Computed values

GdAu$_2$Mg (space group Fm$\bar{3}$m)
functional: PET-OMat-S (machine-learned potential)
speed of sound (longitudinal, polycrystalline): 2.818 km s⁻¹
transverse wave speed c$_T$ in a polycrystalline solid: 0.960 km s⁻¹
Debye characteristic temperature from elastic data: 117.1 K